First-principles data

Crystal & Symmetry & Functional & Arithmetic mean of the Voigt and Reuss shear moduli [GPa] & Modulus of elasticity (Hill average) [GPa] & C11 [GPa] & C12 [GPa] & C13 [GPa] & C33 [GPa] \\
\hline
TiMo2Ni9 & R3m & PET-OMat-S (machine-learned potential) & 80.12 & 213.1 & 335.7 & 164.0 & 135.7 & 335.7 \\